Calculated properties

ZrV2O7 (Pa-3), Ir substituting for Zr, 1 in 4 by DFT (PBEsol) → net spin magnetization integrated over the cell 1 μB, largest local spin magnetic moment μ_spin 0.426 μB
α-quartz GeO2 (P3121), Rh substituting for Ge, 16.7% Rh by r2SCAN+rVV10 → net spin magnetization integrated over the cell 1 μB, largest local spin magnetic moment μ_spin 0.554 μB
CrF5K2O (Cmcm), S_F defect (site 2 of 3), dopant: S, 5% by r2SCAN meta-GGA → net spin magnetization integrated over the cell 5 μB, largest local spin magnetic moment μ_spin 2.326 μB
Al5As4GaSb2 (P3m1), neutral V_As defect (site 3 of 4), supercell of 48 atoms by SCAN+rVV10 (remark: doubtful: the moment doesn't fit the electron count, so bands are partly filled on this k-mesh) → net spin magnetization integrated over the cell 0.777 μB, largest local spin magnetic moment μ_spin 0.056 μB
AgNO3 (R-3c), neutral V_N defect, supercell of 30 atoms by r2SCAN+D3(BJ) → net spin magnetization integrated over the cell 1 μB, largest local spin magnetic moment μ_spin 0.304 μB
cubic Hf3N4 (I-43d), Pd substituting for Hf, 4.17% Pd by AK13 (remark: doubtful: the moment doesn't fit the electron count, so bands are partly filled on this k-mesh) → net spin magnetization integrated over the cell 0.798 μB, largest local spin magnetic moment μ_spin 0.325 μB
MnNa2O7P2 (P-1), Ag_Na defect (5-fold site), on 1 of 8 sublattice sites by DFT (PBEsol) → net spin magnetization integrated over the cell 20 μB, largest local spin magnetic moment μ_spin 4.311 μB
Na3BS3 (C2/c), As substituting for S (site 2 of 2), 1 in 12 by DFT-LDA → net spin magnetization integrated over the cell 1 μB, largest local spin magnetic moment μ_spin 0.321 μB
SnB2TiO6 (R-3), Ta substituting for Ti, 1 in 4 by r2SCAN meta-GGA → net spin magnetization integrated over the cell 1 μB, largest local spin magnetic moment μ_spin 0.466 μB
Ba2LaO6Ta (C2/m), Mo_Ta defect, on 1 of 4 sublattice sites by DFT (PBEsol) → net spin magnetization integrated over the cell 1 μB, largest local spin magnetic moment μ_spin 0.515 μB
B5In2N7 (Cm), Cd_In defect (site 2 of 2), dopant: Cd, 16.7% by r2SCAN meta-GGA (remark: doubtful) → net spin magnetization integrated over the cell 0.333 μB, largest local spin magnetic moment μ_spin 0.078 μB
Mg2V2O7 (C2/m), F substituting for O (4-fold site), 1 in 21 by MS1 → net spin magnetization integrated over the cell 1 μB, largest local spin magnetic moment μ_spin 0.925 μB
AsGa3NP (P3m1), neutral V_Ga defect (site 4 of 6), supercell of 36 atoms by DFT-LDA (remark: doubtful) → net spin magnetization integrated over the cell 1.001 μB
I10NiY6 (P-1), Te_I defect (site 2 of 5), dopant: Te, 10% by r2SCAN+rVV10 → net spin magnetization integrated over the cell 1 μB, largest local spin magnetic moment μ_spin 0.104 μB
N3Sc2Y (Pmmn), C_N defect (next to 4 Sc and 2 Y), dopant: C, 8.33% by optPBE-vdW (remark: doubtful) → net spin magnetization integrated over the cell 0.266 μB, largest local spin magnetic moment μ_spin 0.061 μB
LaNbO8Zr2 (C2), neutral V_Zr defect (4-fold site), supercell of 24 atoms by DFT (PBEsol) (remark: doubtful: the cell isn't fully relaxed) → net spin magnetization integrated over the cell 4.002 μB, largest local spin magnetic moment μ_spin 0.485 μB
NiO4V (C2/c), neutral Vac_O defect (3-fold site), supercell of 36 atoms by DFT (PBEsol) (remark: doubtful) → net spin magnetization integrated over the cell 7.995 μB
AlMn (Pm-3m), In_Mn defect, on 1 of 16 sublattice sites by DFT (PBEsol) (remark: doubtful) → net spin magnetization integrated over the cell 25.71 μB
Mg3Cd3S5Te (Cm), P substituting for S (site 3 of 5), 1 in 15 by r2SCAN meta-GGA (remark: doubtful) → net spin magnetization integrated over the cell 0.000 μB, largest local spin magnetic moment μ_spin 0.177 μB
CuLi5O4 (C2/m), Cd_Cu defect, on 1 of 7 sublattice sites by r2SCAN+D4 → net spin magnetization integrated over the cell 1 μB, largest local spin magnetic moment μ_spin 0.190 μB
KMnCO3F (P-6c2), Au substituting for Mn, 1 in 6 by DFT (PBEsol) (remark: not the ground state) → net spin magnetization integrated over the cell 24 μB, largest local spin magnetic moment μ_spin 4.229 μB
MgO5TiZr (Cm), neutral V_Ti defect (site 2 of 2), supercell of 48 atoms by r2SCAN+D3(BJ) → net spin magnetization integrated over the cell 2 μB, largest local spin magnetic moment μ_spin 0.617 μB
InNSm3 (Pm-3m), Sn_In defect, on 1 of 8 sublattice sites by HSE06 hybrid DFT → net spin magnetization integrated over the cell 129.4 μB, largest local spin magnetic moment μ_spin 5.216 μB
RbK2SbBr6 (R3), neutral Sb vacancy, 40-atom cell by DFT (PBEsol) → net spin magnetization integrated over the cell 3 μB, largest local spin magnetic moment μ_spin 0.418 μB